DFT results

Crystal & Symmetry & Method & Remark & ΔH_mix relative to InGa2Al3Sb6 (Cm) and BGa2Al3Sb6 (Cm) [meV/atom] \\
\hline
InBGa4Al6Sb12 & Cm & TPSS & doubtful: it includes the strain energy of another functional's geometry & 3.435 \\